Sn2Pb2S2TeSe (Pm), +1.2% uniaxial strain along [100] | MGGAC | theoretical band gap: 0.96 eV
ordered In₀.₅Al₀.₅P (R3m, No. 160), +1% biaxial strain in the (11-20) plane | r²SCAN (remark: without LO-TO splitting) | top optical phonon: 437 cm⁻¹